Calculated properties

Task: estimate the MACE-MPA-0 (machine-learned potential) result for Pb2SnHgTe4 (P2/m).
Answer: energy of formation -0.29 eV/atom

Task: estimate the DFT (PBEsol) result for ordered RbCuS0.5Te0.5 (Amm2, #38).
Answer: energy of formation -0.60 eV/atom

Task: estimate the SCAN+rVV10 result for ordered Hf0.2Zr0.8SeTe (P3m1, #156) (remark: doubtful: it includes the strain energy of another functional's geometry).
Answer: energy of formation -1.22 eV/atom

Task: estimate the MS-PBEl result for K2InGaTe4 (C2) (remark: doubtful: it includes the strain energy of another functional's geometry).
Answer: energy of formation -0.71 eV/atom

Task: estimate the SCAN+rVV10 result for FeRh2In (P4/mmm) (remark: doubtful: it includes the strain energy of another functional's geometry).
Answer: energy of formation -0.36 eV/atom

Q: What does SevenNet-0 (machine-learned potential) give for CaFe2O4-type CaGa2O4?
A: The energy of formation is -2.23 eV/atom.

Q: What does DFT (r2SCAN) give for Sr2ZnAsPO8 (R3m, #160)?
A: The energy of formation is -2.39 eV/atom.

Task: estimate the PET-OMat-S (machine-learned potential) result for ordered GdCuAl0.5Ga2.5 (Amm2, #38).
Answer: energy of formation -0.48 eV/atom

Task: estimate the MACE-MPA-0 (machine-learned potential) result for V10Ru (C2/m, #12).
Answer: energy of formation -0.14 eV/atom

Task: estimate the DFT (PBEsol) result for ordered Rb0.5Li0.5AgSe (C2/m, #12).
Answer: energy of formation -0.57 eV/atom

Q: What does SCAN+rVV10 give for CaGa2Se2Te2 (Cccm, #66)?
A: The energy of formation is -0.89 eV/atom.

Task: estimate the HSE06+D3(BJ) result for ordered GaTe0.5Se0.25S0.25 (R3m, #160).
Answer: energy of formation -0.52 eV/atom

Q: What does r²SCAN+D4 give for C2HgN2Se2 (C2/m, #12)?
A: The energy of formation is 0.34 eV/atom.

Q: What does rev-vdW-DF2 give for Sn2PtS6 (P-3m1, #164)?
A: The energy of formation is -0.50 eV/atom.

Task: estimate the hybrid DFT (HSE06) result for CSe2 (P42/mnm) (remark: doubtful: it includes the strain energy of another functional's geometry).
Answer: energy of formation 0.73 eV/atom

Task: estimate the DFT (r2SCAN) result for LuInCl2Br4 (C2, #5) (remark: doubtful: it includes the strain energy of another functional's geometry).
Answer: energy of formation -1.77 eV/atom

Task: estimate the DFT (PBEsol) result for Zr2IrCo (R-3m, #166).
Answer: energy of formation -0.57 eV/atom

Q: What does hybrid DFT (HSE06) give for In2Se (Pnnm, #58) (remark: doubtful: it includes the strain energy of another functional's geometry)?
A: The energy of formation is -0.28 eV/atom.

Task: estimate the r²SCAN+rVV10 result for Nb3MoRu2 (P4/mmm).
Answer: energy of formation -0.26 eV/atom

Q: What does AM05 give for K2Li2HfS4 (C2/m, #12) (remark: doubtful: it includes the strain energy of another functional's geometry)?
A: The energy of formation is -1.38 eV/atom.

Task: estimate the DFT (r2SCAN) result for Co3Ni (R-3m, #166) (remark: doubtful: it includes the strain energy of another functional's geometry).
Answer: energy of formation 0.00 eV/atom

Q: What does r²SCAN+rVV10 give for Ti6NiAl (Pm-3, #200)?
A: The energy of formation is -0.20 eV/atom.

Task: estimate the DFT (LDA) result for MgGaAlSe2TeS (P1, #1) (remark: doubtful: it includes the strain energy of another functional's geometry).
Answer: energy of formation -0.82 eV/atom

Q: What does r²SCAN+SOC give for ordered RhPdSb0.5As0.5 (P4mm, #99) (remark: doubtful: it includes the strain energy of another functional's geometry)?
A: The energy of formation is -0.47 eV/atom.